Calculated properties

Q: What does r²SCAN give for tetragonal Na$_5$AuO$_2$Se (space group P4/mmm)?
A: The number of 5d electrons per gold atom in filled states is 9.4, the barycentre of the filled part of the Au 5d band referenced to the valence band edge E$_v$ is -3.13 eV, the number of 2p electrons per oxygen atom in filled states is 5.3, the barycentre of the filled part of the O 2p band referenced to the valence band edge E$_v$ is -2.17 eV, the number of 4p electrons per selenium atom in filled states is 5.3 and the barycentre of the filled part of the Se 4p band referenced to the valence band edge E$_v$ is -1.09 eV.

Q: What does r²SCAN give for tetragonal intermetallic CaMg$_6$Zn$_2$ (space group P4/mmm)?
A: The E$_f$ is -0.10 eV atom⁻¹.

Task: estimate the r²SCAN result for rhombohedral actinium bismuth oxide Ac$_6$BiO$_{12}$ (space group R-3).
Answer: saturation magnetisation μ_0M_s 0.034 T and Fermi-level spin polarization -99 %

Q: What does r²SCAN give for orthorhombic chromium nickel phosphide CrNiP (space group Pnma)?
A: The chromium site moment is 2.83 μ_B, the nickel site moment is 0.07 μ_B and the phosphorus site moment is -0.12 μ_B.

Task: estimate the r²SCAN result for cubic lanthanum nickel silicide La$_{12}$Ni$_6$Si (space group Im-3).
Answer: number of 5d electrons per lanthanum atom in filled states 2.3, La 5d-band center vs. E$_F$ (occupied states) -1.68 eV, number of 4f electrons per lanthanum atom in filled states 0.2, La 4f-band center vs. E$_F$ (occupied states) -1.47 eV, number of 3d electrons per nickel atom in filled states 8.8 and Ni 3d-band center vs. E$_F$ (occupied states) -2.14 eV

Q: What does r²SCAN give for LaRhCuGa2 (space group P4/nmm)?
A: The hyperbolic bandwidth is 0.00 eV and the average interband contribution to Im(ε) in the 800–2500 nm range is 40.

Task: estimate the r2SCAN+rVV10 result for trigonal calcium protactinium sulfide CaPa$_2$S$_6$ (space group P-31m).
Answer: number of 6d electrons per protactinium atom in filled states 2.7, number of 5f electrons per protactinium atom in filled states 1.6, barycentre of the filled part of the Pa 5f band referenced to the valence band edge E$_v$ -1.02 eV, number of 3p electrons per sulfur atom in filled states 4.5 and barycentre of the filled part of the S 3p band referenced to the valence band edge E$_v$ -1.54 eV

Q: What does r²SCAN give for La4AuZn (space group Pnma)?
A: The PDOS(E$_F$) of lanthanum 5d orbitals per eV per atom of La is 1.07, the PDOS(E$_F$) of lanthanum 4f orbitals per eV per atom of La is 0.12, the PDOS(E$_F$) of gold 5d orbitals per eV per atom of Au is 0.076 and the PDOS(E$_F$) of zinc 3d orbitals per eV per atom of Zn is 0.016.

Task: estimate the r²SCAN result for trigonal intermetallic Ag$_3$ZnGa$_6$ (space group P-3m1).
Answer: reflectivity at 450 nm 82 %, reflectivity at 550 nm 82 %, reflectivity at 633 nm 83 % and reflectivity at 650 nm 82 %

Task: estimate the r²SCAN result for orthorhombic intermetallic Ag$_6$Zn$_5$Ga (space group Cmmm).
Answer: shortest Ag–Zn bond length 2.71 Å and shortest Ag–Ga bond length 2.74 Å

Task: estimate the r²SCAN result for LaNiIn4 (space group Cmcm).
Answer: imaginary dielectric function ε$_2$ (interband only) at 3 eV 14 and imaginary dielectric function ε$_2$ (interband only) at 5 eV 7.4

Q: What does r2SCAN+rVV10 give for orthorhombic potassium gallium antimonide K$_3$Ga$_2$Sb$_2$ (space group Immm)?
A: The imaginary dielectric function ε$_2$ (interband only) at 0.5 eV is 0.00, the imaginary dielectric function ε$_2$ (interband only) at 0.75 eV is 0.14, the imaginary dielectric function ε$_2$ (interband only) at 1 eV is 0.80, the imaginary dielectric function ε$_2$ (interband only) at 1.25 eV is 1.5, the imaginary dielectric function ε$_2$ (interband only) at 1.5 eV is 5.1 and the imaginary dielectric function ε$_2$ (interband only) at 2 eV is 5.2.

Q: What does r2SCAN+rVV10 give for monoclinic GeSiS$_3$ (space group P2$_1$/c)?
A: The stiffness coefficient c$_{44}$ is 19.1 GPa, the stiffness coefficient c$_{55}$ is 16.2 GPa, the stiffness coefficient c$_{66}$ is 13.6 GPa, the stiffness coefficient c$_{15}$ is -2.6 GPa, the stiffness coefficient c$_{25}$ is 4.4 GPa and the stiffness coefficient c$_{35}$ is -19.6 GPa.

Q: What does r²SCAN give for monoclinic sodium manganese rhodium sulfide Na$_2$MnRh$_2$S$_6$ (space group C2/m)?
A: The hole effective mass at 13° from the a axis is 0.66 m0, the effective hole mass parallel to b is 1.9 m0 and the hole effective mass at 13° from the c* axis is 2.9 m0.

Q: What does r²SCAN give for tetragonal lanthanum magnesium indium nitride La$_2$MgInN (space group P4/mmm)?
A: The real relative permittivity (n² − k²) at 633 nm is 1.9 and the imaginary part of the dielectric constant at a wavelength of 633 nm is 19.

Q: What does r²SCAN give for triclinic Cu$_3$Mo$_2$O$_8$(OH)$_2$ (space group P-1)?
A: The bulk modulus divided by modulus of rigidity is 1.52, the P-wave velocity V$_P$ is 4.13 km/s, the speed of sound (transverse waves) is 2.45 km/s, the average acoustic velocity is 2.71 km/s, the T$_{Debye}$ is 351 K and the minimum lattice thermal conductivity κ$_{min}$ is 0.95 W m⁻¹ K⁻¹.